DFT results

the reaction cyclo[C(CH3)(SiI)CHCHCHCH]* → (MeCp)* + SiI* on Si-terminated PtSi(011) (axes b < a < c); harmonic transition-state theory on r²SCAN+rVV10//rev-vdW-DF2 (remark: the same calculation in rev-vdW-DF2 missed its lab check on barriers; the saddle is mainly another motion than the bond's breaking; further bonds break past the saddle); log10 k$_{fwd}$ (s⁻¹) at 200 °C 2.9; log10 k$_{fwd}$ (s⁻¹) at 300 °C 4.7; log10 k$_{fwd}$ (s⁻¹) at 400 °C 6.0; log10(k$_{rev}$/s⁻¹) at 300 °C, per site at unit coverages 3.8
subsurface interstitial B under the ferromagnetic Co(0001) surface, 2.1 B atoms/nm², most stable site up to 2.15 Å deep; RPBE on rescaled rev-vdW-DF2 geometries (remark: the same calculation in rev-vdW-DF2 missed its lab check on pure metals); boron absorption energy (gas reference: BH$_{3}$ minus 3/2 H$_{2}$, negative for exothermic uptake) -0.27 eV; relative energy vs. surface B -0.17 eV
perovskite SrTiO3 with 1 Ga for Ti and 1 Nb for Ti in 4 formula units, lowest arrangement found, stress-free, space group P4, pseudocubic axes a ≤ b ≤ c; PBEsol on r²SCAN+rVV10 geometries (remark: this method missed its lab check); aa component of the electronic dielectric tensor 5.53; ε$_{∞}$ (E ∥ b) 5.53; optical-frequency dielectric constant for E ∥ c 5.52
Mn substituting for Ru at the Σ3 (112)[1-10] symmetric tilt grain boundary in CsCl-type RuAl, segregant areal density 4.59 nm^-2; DFT (LDA) (remark: the solute changed the boundary's structure); Mn solute magnetic moment 2.86 μ_B
TiN(111) surface with a full O monolayer at bulk-continuation N sites, one in three O present as O-H, reaction O-H* + MoCl5 → O-MoCl4* + HCl, 0.93 nm² surface unit cell, gas-phase pressure of 10 Pa; transition-state theory on r²SCAN+rVV10 (remark: this method missed its lab check on sticking probabilities; includes a rearrangement of the surface; the saddle may be that of another motion); log10 of the site-normalised net rate (s⁻¹) at 150 °C, parallel reactions not considered 2.7; log10 of the site-normalised net rate (s⁻¹) at 250 °C, parallel reactions not considered 4.1; log10 of the site-normalised net rate (s⁻¹) at 350 °C, parallel reactions not considered 4.1; log10 of the site-normalised net rate (s⁻¹) at 450 °C, parallel reactions not considered 4.1
(0001) face of 4H-SiC with one hydrogen atom bonded to every surface silicon atom, etch step F2(g) → F (on the site's neighbour H) + F (on the site's own Si), with the surface's Si-H parted, which frees HF (the first reaction of F2 near the Si-C back bond of (*C)3SiH), lateral cell size: 0.98 nm²; r²SCAN+rVV10 (remark: this method missed its lab check on barriers; another bond may react more easily; no saddle was found; on the hexagonally stacked one of this polytype's two terraces); forward barrier from the starting geometry of the path 0.00 eV
amorphous indium gallium zinc oxide with an atomic ratio of In:Ga:Zn = 1:1:2, 11 O atoms (those within 4 Å of the defect) at interstitial H (charge -1; as H on metal; nearest metals Ga at 1.6 Å, Zn at 1.9 Å, Zn at 2.3 Å, In at 3.0 Å and Zn at 3.2 Å); DFT-r2SCAN (remark: not checked against measurements; a learned potential made the glass; usually not the lowest form at this charge; includes a lasting rearrangement of the glass; without the cell's charged background, about 0.2 eV higher per unit of positive charge); mean O 1s binding energy shift in the initial-state approximation, relative to the same atoms without the defect -0.09 eV
Be + Bi system (two neutral atoms in free space), lowest potential curve found, separated-atom asymptote set to zero; scalar-relativistic MP2 (remark: not checked against measurements; lacks spin-orbit coupling, which matters here); pair interaction energy at an interatomic distance of 0.8 Å 130.3 eV; pair interaction energy at an interatomic distance of 0.9 Å 83.22 eV; pair interaction energy at an interatomic distance of 1 Å 54.54 eV; pair interaction energy at an interatomic distance of 1.1 Å 36.54 eV; pair interaction energy at an interatomic distance of 1.2 Å 24.83 eV; pair interaction energy at an interatomic distance of 1.3 Å 17.01 eV
Al + Fe system (two neutral atoms in free space), lowest-energy spin-unrestricted solution found; scalar-relativistic r²SCAN (remark: spin-contaminated, so the true ground state's may differ); net number of unpaired electrons at 1.6 Å 3; net number of unpaired electrons at 1.8 Å 3; net number of unpaired electrons at 2 Å 3; net number of unpaired electrons at 2.2 Å 3
bond scission of adsorbed CH$_{3}$CH$_{2}$O that gives CH$_{3}$CHO* and H* on ruthenium (0001); harmonic transition-state theory on r²SCAN+rVV10//rev-vdW-DF2 (remark: the same calculation in rev-vdW-DF2 missed its lab check on barriers); log10 k$_{fwd}$ (s⁻¹) at 200 °C 6.2; log10 k$_{fwd}$ (s⁻¹) at 300 °C 7.4; log10 k$_{fwd}$ (s⁻¹) at 400 °C 8.2; log10(k$_{rev}$/s⁻¹) at 300 °C, per site at unit coverages 6.4
reaction ZrO(OH)(g) + e⁻ → ZrO⁺(g) + OH(g) + 2e⁻; B2GP-PLYP-D3(BJ)//ωB97X-D3(BJ) (remark: not checked against measurements); thermochemical onset at 0 K 11.93 eV
amorphous InGaZnO4 (cooled at 270 K/ps), O atom (bonded to 1 In and 2 Zn; 3.81 Å from the defect) at interstitial H (charge -1; as a hydroxyl; nearest metals Zn at 2.4 Å, Ga at 2.4 Å, Ga at 2.5 Å, In at 2.7 Å and Zn at 2.7 Å); DFT-r2SCAN (remark: such values missed their lab check; a learned potential made the glass; the structure isn't a minimum in HSE06; it may ionize in a larger cell; metals trap two of the electrons, and in HSE06 such forms are almost never as stable as charge +1; the sign means little, as η is near 1); oxygen-17 quadrupolar coupling C_Q -4.40 MHz; electric field gradient asymmetry parameter 0.90
Mg-doped wurtzite ZnO with Mg on 16.7% of cation sites, stress-free, Zn$_{40}$Mg$_{8}$O$_{48}$ SQS supercell, one configuration, monodomain; r²SCAN+rVV10 (remark: not checked against measurements); piezoelectric stress constant e33 1.38 C/m²; piezoelectric stress constant e31 -0.66 C/m²; piezoelectric stress constant e15 -0.51 C/m²; clamped-film piezoelectric coefficient e$_{31}$,f -1.41 C/m²
adlayer of Cp on Si-terminated TaSi$_{2}$(10-12), periodic surface cell of 1.53 square nanometres; RPBE//rev-vdW-DF2 (remark: not checked against measurements); E$_{form}$ per adsorbate (mean, 0.7 nm⁻², reference states CH$_{4}$(g), H$_{2}$(g)) 6.64 eV; E$_{form}$ per adsorbate (mean, 1.3 nm⁻², reference states CH$_{4}$(g), H$_{2}$(g)) 6.75 eV; E$_{form}$ per adsorbate (mean, 2.0 nm⁻², reference states CH$_{4}$(g), H$_{2}$(g)) 6.84 eV; E$_{form}$ per adsorbate (mean, 2.6 nm⁻², reference states CH$_{4}$(g), H$_{2}$(g)) 6.91 eV; E$_{form}$ per adsorbate (mean, 3.3 nm⁻², reference states CH$_{4}$(g), H$_{2}$(g)) 7.12 eV; E$_{form}$ per adsorbate (mean, 3.9 nm⁻², reference states CH$_{4}$(g), H$_{2}$(g)) 7.19 eV
alpha-Al2O3 (space group R-3c), interstitial Ru, net spin 1 μB at charge +3 and 0 μB at charge +2, in a metastable form at charge +3; HISS (remark: this method missed its lab check); charge-state transition level (3+/2+) referenced to the VBM 2.32 eV; charge-state transition level (3+/2+) under the CBM 7.13 eV
ML NbOCl$_{2}$ (structure type: NbOI$_{2}$), at +2% strain along the metal-oxygen chain axis with the other axis held, in a form with the cell's two metals shifted opposite ways, on the polar form's lattice; DFT (LDA) (remark: not checked against measurements); ΔE relative to the polar phase 11.95 meV per 8-atom cell